Relaxed structures from a DFT study of CH3CH2CH2CH2 adsorbed on Si-terminated TiSi(210) (axes b < c < a)

They can include metastable forms and reference structures, such as a clean host or a free molecule. Learned potentials proposed many of the starting structures, and made any amorphous part.

A slab (C4H9Si32Ti32), relaxed in rev-vdW-DF2 with the first 36 atoms held:
77
Lattice="10.9641 0 0 -4.5495 8.8918 0 0 0 27.5" pbc="T T F"
Si -0.157 1.901 6
Si 4.657 3.206 6
Si -2.432 6.347 6
Si 2.382 7.652 6
Ti 2.087 3.151 6.142
Ti 6.984 4.295 6.142
Ti -0.188 7.597 6.142
Ti 4.709 8.741 6.142
Ti 1.447 0.019 6.636
Ti 6.344 1.162 6.636
Ti -0.828 4.465 6.636
Ti 4.069 5.608 6.636
Si 3.774 1.107 6.778
Si 8.588 2.413 6.778
Si 1.499 5.553 6.778
Si 6.313 6.859 6.778
Si 8.401 0.67 8.426
Si 2.251 1.975 8.426
Si 6.126 5.116 8.426
Si -0.024 6.421 8.426
Ti -0.319 1.92 8.568
Ti 4.578 3.064 8.568
Ti -2.594 6.366 8.568
Ti 2.303 7.51 8.568
Ti 7.73 3.234 9.062
Ti 1.663 4.377 9.062
Ti 5.455 7.68 9.062
Ti -0.612 8.823 9.062
Si 6.182 1.181 9.204
Si -0.907 4.322 9.204
Si 3.907 5.627 9.204
Si -3.182 8.768 9.204
Si -0.155 0.744 10.852
Si 3.72 3.885 10.852
Si -2.43 5.19 10.852
Si 1.445 8.331 10.852
Ti 8.228 0.7 11.041
Ti 2.168 1.824 11.031
Ti 5.953 5.147 11.044
Ti -0.1 6.264 11.029
Ti 5.318 2.004 11.511
Ti -0.754 3.135 11.512
Ti 3.038 6.44 11.509
Ti -3.024 7.601 11.526
Si 7.612 3.142 11.628
Si 1.517 4.337 11.624
Si 5.339 7.578 11.649
Si -0.757 8.802 11.616
Ti -0.262 0.648 13.332
Ti -2.484 5.055 13.348
Ti 1.304 8.36 13.348
Ti 3.578 3.91 13.356
Si -0.944 7.135 13.431
Si 1.308 2.702 13.526
Si 6.167 3.931 13.536
Si 3.877 8.366 13.513
Ti 2.94 0.796 13.788
Ti 7.855 1.908 13.77
Ti 0.656 5.247 13.77
Ti 5.564 6.366 13.855
Si 5.221 1.839 14.192
Si -0.944 3.171 14.191
Si 2.927 6.275 14.172
Si -3.191 7.6 14.212
H 2.559 0.495 15.819
C -2.617 8.445 15.898
H 4.976 7.164 16.038
H 6.386 5.989 16.052
H -0.041 0.445 16.198
H -1.94 7.743 16.414
C 5.714 6.625 16.67
C -3.818 8.808 16.791
H 5.129 5.933 17.293
C 6.507 7.62 17.523
H 1.066 0.643 17.553
H 7.292 7.079 18.081
H 5.82 8.03 18.282

A slab (C4H9Si32Ti32), relaxed in rev-vdW-DF2 with the first 36 atoms held:
77
Lattice="10.9641 0 0 -4.5495 8.8918 0 0 0 27.5" pbc="T T F"
Si -0.157 1.901 6
Si 4.657 3.206 6
Si -2.432 6.347 6
Si 2.382 7.652 6
Ti 2.087 3.151 6.142
Ti 6.984 4.295 6.142
Ti -0.188 7.597 6.142
Ti 4.709 8.741 6.142
Ti 1.447 0.019 6.636
Ti 6.344 1.162 6.636
Ti -0.828 4.465 6.636
Ti 4.069 5.608 6.636
Si 3.774 1.107 6.778
Si 8.588 2.413 6.778
Si 1.499 5.553 6.778
Si 6.313 6.859 6.778
Si 8.401 0.67 8.426
Si 2.251 1.975 8.426
Si 6.126 5.116 8.426
Si -0.024 6.421 8.426
Ti -0.319 1.92 8.568
Ti 4.578 3.064 8.568
Ti -2.594 6.366 8.568
Ti 2.303 7.51 8.568
Ti 7.73 3.234 9.062
Ti 1.663 4.377 9.062
Ti 5.455 7.68 9.062
Ti -0.612 8.823 9.062
Si 6.182 1.181 9.204
Si -0.907 4.322 9.204
Si 3.907 5.627 9.204
Si -3.182 8.768 9.204
Si -0.155 0.744 10.852
Si 3.72 3.885 10.852
Si -2.43 5.19 10.852
Si 1.445 8.331 10.852
Ti 8.226 0.699 11.039
Ti 2.17 1.822 11.029
Ti 5.954 5.147 11.045
Ti -0.1 6.26 11.034
Ti 5.316 1.998 11.509
Ti -0.752 3.135 11.507
Ti 3.038 6.439 11.515
Ti -3.026 7.604 11.537
Si 7.613 3.139 11.625
Si 1.518 4.335 11.625
Si 5.335 7.587 11.629
Si -0.755 8.792 11.614
Ti -0.258 0.639 13.344
Ti 3.58 3.9 13.356
Ti -2.489 5.051 13.355
Si -0.951 7.128 13.446
Ti 1.306 8.349 13.35
Si 1.306 2.702 13.515
Si 6.168 3.909 13.535
Si 3.885 8.354 13.529
Ti 2.934 0.789 13.773
Ti 7.854 1.899 13.764
Ti 0.662 5.245 13.775
Ti 5.558 6.337 13.764
Si 5.219 1.822 14.186
Si -0.946 3.175 14.176
Si 2.951 6.264 14.194
Si -3.207 7.574 14.241
H 2.605 0.58 15.77
H -0.076 0.707 15.828
C -2.671 8.603 15.85
H -2.11 7.905 16.494
C 0.633 0.257 16.561
H 6.493 8.311 17.019
H 1.474 2.16 17.113
C 0.945 1.326 17.609
H -1.004 2.291 17.562
C -0.314 1.848 18.297
H 1.647 0.911 18.353
H 10.114 1.037 18.815
H -0.074 2.621 19.041

A slab (C4H9Si32Ti32), relaxed in rev-vdW-DF2 with the first 36 atoms held:
77
Lattice="10.9641 0 0 -4.5495 8.8918 0 0 0 27.5" pbc="T T F"
Si -0.157 1.901 6
Si 4.657 3.206 6
Si -2.432 6.347 6
Si 2.382 7.652 6
Ti 2.087 3.151 6.142
Ti 6.984 4.295 6.142
Ti -0.188 7.597 6.142
Ti 4.709 8.741 6.142
Ti 1.447 0.019 6.636
Ti 6.344 1.162 6.636
Ti -0.828 4.465 6.636
Ti 4.069 5.608 6.636
Si 3.774 1.107 6.778
Si 8.588 2.413 6.778
Si 1.499 5.553 6.778
Si 6.313 6.859 6.778
Si 8.401 0.67 8.426
Si 2.251 1.975 8.426
Si 6.126 5.116 8.426
Si -0.024 6.421 8.426
Ti -0.319 1.92 8.568
Ti 4.578 3.064 8.568
Ti -2.594 6.366 8.568
Ti 2.303 7.51 8.568
Ti 7.73 3.234 9.062
Ti 1.663 4.377 9.062
Ti 5.455 7.68 9.062
Ti -0.612 8.823 9.062
Si 6.182 1.181 9.204
Si -0.907 4.322 9.204
Si 3.907 5.627 9.204
Si -3.182 8.768 9.204
Si -0.155 0.744 10.852
Si 3.72 3.885 10.852
Si -2.43 5.19 10.852
Si 1.445 8.331 10.852
Ti 8.229 0.7 11.045
Ti 2.174 1.816 11.036
Ti 5.951 5.145 11.039
Ti -0.105 6.267 11.031
Ti 5.312 1.993 11.516
Ti -0.751 3.157 11.524
Ti 3.043 6.445 11.51
Ti -3.027 7.58 11.509
Si 7.609 3.139 11.63
Si 1.518 4.351 11.621
Si 5.338 7.585 11.626
Si -0.756 8.782 11.626
Ti -2.535 5.09 13.331
Ti -0.211 0.6 13.353
Si 1.328 2.683 13.45
Ti 3.583 3.904 13.352
Ti 1.307 8.349 13.358
Si 6.16 3.91 13.528
Si -0.967 7.146 13.519
Si 3.895 8.358 13.539
Ti 2.939 0.798 13.776
Ti 7.831 1.895 13.777
Ti 0.657 5.232 13.793
Ti 5.581 6.346 13.765
Si 5.223 1.822 14.198
Si -0.928 3.123 14.2
Si 2.944 6.269 14.191
Si -3.217 7.616 14.181
H 0.171 4.993 15.826
C -0.471 4.063 15.877
H -2.364 5.147 15.972
H 8.083 2.67 16.121
H 0.136 3.368 16.481
C -1.765 4.459 16.607
C 8.321 3.282 17.024
H 6.423 4.336 16.977
H -1.514 5.05 17.508
H 8.888 2.607 17.689
C 7.014 3.719 17.673
H 6.398 2.854 17.958
H 7.203 4.317 18.578

A slab (C4H9Si32Ti32), relaxed in rev-vdW-DF2 with the first 36 atoms held:
77
Lattice="10.9641 0 0 -4.5495 8.8918 0 0 0 27.5" pbc="T T F"
Si -0.157 1.901 6
Si 4.657 3.206 6
Si -2.432 6.347 6
Si 2.382 7.652 6
Ti 2.087 3.151 6.142
Ti 6.984 4.295 6.142
Ti -0.188 7.597 6.142
Ti 4.709 8.741 6.142
Ti 1.447 0.019 6.636
Ti 6.344 1.162 6.636
Ti -0.828 4.465 6.636
Ti 4.069 5.608 6.636
Si 3.774 1.107 6.778
Si 8.588 2.413 6.778
Si 1.499 5.553 6.778
Si 6.313 6.859 6.778
Si 8.401 0.67 8.426
Si 2.251 1.975 8.426
Si 6.126 5.116 8.426
Si -0.024 6.421 8.426
Ti -0.319 1.92 8.568
Ti 4.578 3.064 8.568
Ti -2.594 6.366 8.568
Ti 2.303 7.51 8.568
Ti 7.73 3.234 9.062
Ti 1.663 4.377 9.062
Ti 5.455 7.68 9.062
Ti -0.612 8.823 9.062
Si 6.182 1.181 9.204
Si -0.907 4.322 9.204
Si 3.907 5.627 9.204
Si -3.182 8.768 9.204
Si -0.155 0.744 10.852
Si 3.72 3.885 10.852
Si -2.43 5.19 10.852
Si 1.445 8.331 10.852
Ti 8.228 0.693 11.03
Ti 2.177 1.817 11.046
Ti 5.952 5.146 11.035
Ti -0.101 6.262 11.04
Ti 5.328 1.987 11.525
Ti -0.749 3.141 11.508
Ti 3.035 6.445 11.509
Ti -3.031 7.586 11.515
Si 7.625 3.131 11.622
Si 1.518 4.335 11.625
Si 5.338 7.586 11.626
Si -0.759 8.779 11.63
Ti 1.3 8.309 13.332
Ti -0.225 0.624 13.357
Ti 3.571 3.928 13.354
Si 6.159 3.954 13.449
Ti -2.498 5.07 13.351
Si 1.301 2.715 13.539
Si -0.982 7.155 13.53
Si 3.886 8.373 13.515
Ti 2.913 0.796 13.778
Ti 7.835 1.916 13.791
Ti 0.655 5.258 13.765
Ti 5.573 6.361 13.774
Si 5.196 1.87 14.203
Si -0.951 3.169 14.19
Si 2.949 6.276 14.182
Si -3.225 7.619 14.198
H 7.357 1.676 15.827
C 6.227 1.696 15.879
H 1.45 8.419 15.982
H 3.688 0.557 16.132
H 6.018 2.597 16.48
C 5.794 0.418 16.614
C 4.326 0.397 17.035
H -0.481 7.133 17.002
H 6.422 0.28 17.515
H 4.112 1.256 17.695
C -0.633 7.977 17.693
H -1.693 7.987 17.982
H -0.034 7.786 18.597

A slab (C4H9Si32Ti32), relaxed in rev-vdW-DF2 with the first 36 atoms held:
77
Lattice="10.9641 0 0 -4.5495 8.8918 0 0 0 27.5" pbc="T T F"
Si -0.157 1.901 6
Si 4.657 3.206 6
Si -2.432 6.347 6
Si 2.382 7.652 6
Ti 2.087 3.151 6.142
Ti 6.984 4.295 6.142
Ti -0.188 7.597 6.142
Ti 4.709 8.741 6.142
Ti 1.447 0.019 6.636
Ti 6.344 1.162 6.636
Ti -0.828 4.465 6.636
Ti 4.069 5.608 6.636
Si 3.774 1.107 6.778
Si 8.588 2.413 6.778
Si 1.499 5.553 6.778
Si 6.313 6.859 6.778
Si 8.401 0.67 8.426
Si 2.251 1.975 8.426
Si 6.126 5.116 8.426
Si -0.024 6.421 8.426
Ti -0.319 1.92 8.568
Ti 4.578 3.064 8.568
Ti -2.594 6.366 8.568
Ti 2.303 7.51 8.568
Ti 7.73 3.234 9.062
Ti 1.663 4.377 9.062
Ti 5.455 7.68 9.062
Ti -0.612 8.823 9.062
Si 6.182 1.181 9.204
Si -0.907 4.322 9.204
Si 3.907 5.627 9.204
Si -3.182 8.768 9.204
Si -0.155 0.744 10.852
Si 3.72 3.885 10.852
Si -2.43 5.19 10.852
Si 1.445 8.331 10.852
Ti 8.226 0.699 11.038
Ti 2.168 1.823 11.031
Ti 5.954 5.147 11.046
Ti -0.099 6.261 11.031
Ti 5.317 1.999 11.508
Ti -0.753 3.136 11.509
Ti 3.038 6.44 11.515
Ti -3.026 7.604 11.538
Si 7.614 3.14 11.628
Si 1.519 4.336 11.627
Si 5.336 7.586 11.631
Si -0.756 8.796 11.615
Ti -0.258 0.642 13.332
Ti 1.304 8.348 13.348
Ti 3.579 3.901 13.357
Ti -2.492 5.054 13.356
Si -0.959 7.129 13.427
Si 1.306 2.701 13.522
Si 6.167 3.912 13.538
Si 3.884 8.356 13.528
Ti 2.933 0.79 13.782
Ti 7.856 1.901 13.77
Ti 0.66 5.25 13.774
Ti 5.562 6.344 13.773
Si 5.22 1.822 14.184
Si -0.943 3.17 14.188
Si 2.95 6.265 14.194
Si -3.217 7.602 14.266
H 2.595 0.594 15.8
C -2.56 8.534 15.9
H 1.063 0.009 16.375
H -0.882 7.246 16.371
C -1.799 7.613 16.866
H -2.422 6.724 17.06
H 3.775 1.362 17.482
H 5.065 0.147 17.562
C 4.154 0.509 18.065
C -1.428 8.281 18.196
H -2.343 8.666 18.68
H -1.032 7.5 18.868
H 4.444 0.895 19.053
